* Ga(010) on V-ended V2AlC(0001) (211 MAX structure): r2SCAN+rVV10 work of interfacial separation per unit area 3.44 J/m2, contact angle θ 0 °, interface spacing 2.02 Å
* Pm-3n Nb3Te(110) on Pm-3m SrMg(110): r2SCAN+rVV10 interface separation energy 1.95 J/m2, minimum interfacial distance 2.87 Å, work function difference (Nb3Te minus SrMg) 0.71 eV
* film of P-3m1 SrMg2N2(0001) on F-43m InSb(111)A: r2SCAN+rVV10 interface separation energy 0.81 J/m2, minimum interfacial distance 2.32 Å, interface dipole potential -1.19 eV
* P63/mmc WSe2(0001) on Pnma LaBO3(011): r2SCAN+rVV10 interface separation energy 0.40 J/m2, minimum interfacial distance 3.31 Å, interface dipole potential 0.17 eV
* Pm-3m Cu3Au(111) on P63/mmc Zn(0001): r2SCAN+rVV10 interface separation energy 2.44 J/m2, minimum interfacial distance 2.60 Å, work function difference (Cu3Au minus Zn) 0.80 eV
* film of P-4m2 AlInAs2(112) [zincblende (110)] on P-4m2 AlGaAs2(112) [zincblende (110)], lattice match 2: r2SCAN+rVV10 interface separation work (W_sep) 1.75 J/m2, minimum distance across the interface 2.44 Å, interface dipole energy -0.12 eV
* film of P3221 SiO2(01-11) on P63mc CdSe(11-20): r2SCAN+rVV10 interface separation energy 0.17 J/m2, minimum interfacial distance 2.08 Å, interface dipole potential 0.10 eV
* F-43m SiGe(110) on P21/c La2Si2O7(011): r2SCAN+rVV10 interface separation energy 0.78 J/m2, minimum interfacial distance 1.70 Å, interface dipole potential 2.28 eV
* Au(001) on BaWO4(001) (scheelite structure): r2SCAN+rVV10 (remark: this method failed a lab check: a work of adhesion's change between two substrates) work of interfacial separation per unit area 0.51 J/m2, work of adhesion (capped at twice the metal surface energy) 0.51 J/m2, contact angle θ 129 °
* TiN(001) on top of Al-terminated 211 MAX-type Ti2AlC(0001): r2SCAN+rVV10 work of interfacial separation per unit area 1.48 J/m2, work of adhesion (capped at twice the metal surface energy) 1.48 J/m2, contact angle θ 100 °, interface spacing 2.18 Å
* Pm-3m HoHg(110) on P-3m1 MgCl2(0001): r2SCAN+rVV10 (remark: this method failed a lab check: work of separation) interface separation energy 0.22 J/m2
* Cu(111) on top of HfO2(001) (baddeleyite type): r2SCAN+rVV10 (remark: this method failed a lab check: a work of adhesion's change between two substrates) work of interfacial separation per unit area 1.06 J/m2, work of adhesion (capped at twice the metal surface energy) 1.06 J/m2, contact angle θ 115 °